Simulation summary

1. hexagonal CoEuOS (space group P6$_{3}$mc): r²SCAN mean phonon frequency 229 1/cm, first-moment Debye temperature 440 K, largest gap in the vibrational density of states (VDOS) 123 1/cm, vibrational energy at 0 K 42.6 meV/atom, c$_{v}$ at 298 K 0.340 J/(g K)
2. HfRh3B (space group Pm-3m): r²SCAN mean phonon frequency 232 1/cm, first-moment Debye temperature 446 K, largest gap in the vibrational density of states (VDOS) 247 1/cm, vibrational energy at 0 K 43.2 meV/atom, c$_{v}$ at 298 K 0.217 J/(g K)